DFT results

SrNbNiAs2 (I-4m2) was studied in hybrid DFT (HSE06), where its lowest zone-centre optic mode frequency (negative when imaginary) equals 68.92 cm^-1.